## monoclinic tellurium(II) chloride (space group #5)
r²SCAN+D4 results
mass density: 3.51 g/cm^3
E_hull (compound itself excluded from the hull): 210 meV per atom

## PbP (space group R3m)
r2SCAN results
mass density: 6.61 g/cm^3
E_hull (compound itself excluded from the hull): 20 meV per atom
crystal binding energy relative to isolated atoms: 3.13 eV/atom

## LaGaSiO (space group P4/nmm)
r2SCAN results
mass density: 5.42 g/cm^3
crystal binding energy relative to isolated atoms: 5.29 eV/atom
DOS at the Fermi level: 0.124 per eV per atom

## La6CuZn (space group P4/mmm)
r2SCAN results
mass density: 6.29 g/cm^3
E_hull (compound itself excluded from the hull): 3 meV per atom
crystal binding energy relative to isolated atoms: 3.75 eV/atom
DOS at the Fermi level: 0.92 per eV per atom

## Li13Pb3 (space group R-3m)
r2SCAN results
mass density: 3.89 g/cm^3
crystal binding energy relative to isolated atoms: 2.11 eV/atom
DOS at the Fermi level: 0.35 per eV per atom

## trigonal NaMo6S8 (space group #147)
r2SCAN results
mass density: 5.64 g/cm^3
E_hull (compound itself excluded from the hull): 161 meV per atom
crystal binding energy relative to isolated atoms: 4.63 eV/atom
DOS at the Fermi level: 0.64 per eV per atom

## rhombohedral SbI3 (space group R-3)
r²SCAN+D3 results
mass density: 5.00 g/cm^3
E_hull (compound itself excluded from the hull): -168 meV per atom
measured: density 4.93 g/cm³

## tetragonal NiRhH2 (space group #129)
r2SCAN results
mass density: 9.36 g/cm^3
crystal binding energy relative to isolated atoms: 3.66 eV/atom
DOS at the Fermi level: 0.64 per eV per atom